First-principles data

Within optB88-vdW//rev-vdW-DF2, CH₂N(CH)CH₂ on Pt(111) (remark: the same calculation in rev-vdW-DF2 missed its lab check) is found to have a formation energy (against CH4(g), NH3(g) and H2(g)) of 3.36 eV.
Within HSE, one N atom replacing one O atom in a-InGaZnO₄ cooled at a rate of 270 K ps⁻¹ (at an O site originally bonded to Ga at 1.87 Å, Ga at 1.92 Å, In at 2.18 Å, Zn at 2.22 Å, Fermi level at the conduction band minimum, against ½N2 and ½O2) (remark: a learned potential made the glass; not checked against measurements, and a related check on crystals missed; one site in one model; may include the glass's own relaxation) is found to have a formation energy (charge +1) of 5.67 eV and a formation energy (charge -1) of 3.86 eV.
Within rev-vdW-DF2, Rh(C2H4)2Cp adsorbed on Rh(111) precovered with 3.8 NH per nm² (1.57 nm² cell) (remark: this method missed its lab check on clean surfaces) is found to have a formation energy (against Rh(C2H4)2Cp(g)) of -0.90 eV and a change in adsorption energy from the clean surface (positive if weaker) of 0.51 eV.
Within r²SCAN, chlorine interstitial (Cl_i) in amorphous In-Ga oxide with In:Ga = 3:1 (at a site where it rests at charge -1 as a chloride ion, with Cl bonded to In at 2.54 Å, In at 2.60 Å, Ga at 2.61 Å, In at 2.91 Å, In at 2.96 Å, Fermi level at the conduction band minimum, against ½Cl2) (remark: a learned potential made the glass; not checked against measurements; one site in one model) is found to have a formation energy (charge -1) of 0.16 eV.
Within HSE06 (relaxed in HSE06), F on O's site in amorphous In-Zn oxide (In:Zn = 5:1) (at an O site originally bonded to In at 2.06 Å, In at 2.13 Å, In at 2.24 Å, Fermi level at the conduction band minimum, against ½F2 and ½O2) (remark: a learned potential made the glass; not checked against measurements; one site in one model) is found to have a formation energy (charge +1) of -1.76 eV and a formation energy (charge -1) of 1.40 eV.
BHN(CH₃)₂ on Mo(110) was studied in RPBE//rev-vdW-DF2 (remark: the same calculation in rev-vdW-DF2 missed its lab check), where its formation energy (against BH3(g), NH3(g), CH4(g) and H2(g)) equals -0.11 eV.
Within optB88-vdW//rev-vdW-DF2, adsorbed atomic O on (111)-oriented iridium precovered with 1.9 × 10¹⁴ EtCp ligands/cm² (1.61 nm² cell) (remark: the same calculation in rev-vdW-DF2 missed its lab check on clean surfaces) is found to have a formation energy (against H2O(g) and H2(g)) of 0.36 eV.
O interstitial in amorphous In-Ga-Zn-O (In:Ga:Zn = 3:1:1) (at a site where it rests at charge 0 as a peroxide ion, with O bonded to Ga at 1.97 Å, In at 2.19 Å, and O bonded to Zn at 2.01 Å, In at 2.20 Å, Fermi level at the conduction band minimum, against ½O2) was studied in HSE06 (relaxed in HSE06) (remark: a learned potential made the glass; not checked against measurements, and a related check on crystals missed; one site in one model), where its formation energy (charge 0) equals 0.89 eV and its formation energy (charge -2) equals 0.05 eV.
Within HSE06 (relaxed in HSE06), Cl on O's site in amorphous In-Ga-Zn oxide (In:Ga:Zn = 1:4:1) (at an O site originally bonded to Ga at 1.88 Å, Ga at 1.89 Å, Ga at 2.00 Å, Fermi level at the conduction band minimum, against ½Cl2 and ½O2) (remark: a learned potential made the glass; not checked against measurements; one site in one model; may include the glass's own relaxation; includes a lasting rearrangement of the glass) is found to have a formation energy (charge +1) of 2.78 eV.
the SiH₂I adsorbate on the Si/Ti-terminated Ti₅Si₃(0001) facet was studied in r²SCAN+rVV10//rev-vdW-DF2 (remark: the same calculation in rev-vdW-DF2 missed its lab check; run without spin, with rev-vdW-DF2's change with spin added; the program warned about an electronic state), where its formation energy (against SiH4(g), HI(g) and H2(g)) equals -3.42 eV.
SiCH2CHCH2 adsorbed on Si-terminated IrSi(011) (axes b < a < c) was studied in RPBE//rev-vdW-DF2 (remark: the same calculation in rev-vdW-DF2 missed its lab check), where its formation energy (against CH4(g), SiH4(g) and H2(g)) equals 2.21 eV.
Within HSE, H interstitial close to the Si(001)/Si₄O₅N₂ interface (0.4 Å into the Si from interface 2, bonded to 1 Si at charge +1, bonded to 1 Si at charge -1, Fermi level at the VBM of Si, against H2 molecules) (remark: one site in one model; not checked against measurements) is found to have a formation energy (charge +1) of 0.05 eV, a formation energy (charge 0) of 0.94 eV and a formation energy (charge -1) of 1.96 eV.